{"formula": "WC-type vanadium nitride", "xc": "optB88-vdW", "calculated band gap [eV]": 0.00, "observed": "VN (NaCl type, Fm-3m): band gap 0 eV (a metal, no gap)"}
{"formula": "trigonal B3NP2", "sg": "P3m1, no. 156", "xc": "DFT-PBE", "calculated band gap [eV]": 0.54}
{"formula": "monoclinic ordered Sb2Se0.5Te2.5", "sg": "Cm, no. 8", "case": "pressure: 8 GPa", "xc": "r2SCAN0", "calculated band gap [eV]": 0.00}
{"formula": "monoclinic HfZrTi2Ge4Si4", "sg": "C2, no. 5", "case": "[100] axis strained uniaxially by +1.2%", "xc": "DFT-PBEsol", "calculated band gap [eV]": 0.00}